## BaZnVO4 (I4mm)
LDA results
remark: doubtful
shortest Zn–X distance (X in the first shell): 2.206 Å
distance from zinc to the furthest atom in its first coordination sphere: 2.206 Å

## MgCd₂ZnTe₄ (Cm)
r²SCAN results
shortest Zn–X distance (X in the first shell): 2.655 Å
distance from zinc to the furthest atom in its first coordination sphere: 2.705 Å

## ZnSiO₃ (C2/m)
PBE results
shortest Zn–X distance (X in the first shell): 1.918 Å
distance from zinc to the furthest atom in its first coordination sphere: 2.034 Å

## CdZn₃O₄ (Cm)
PBE results
shortest Zn–X distance (X in the first shell): 1.976 Å
distance from zinc to the furthest atom in its first coordination sphere: 2.064 Å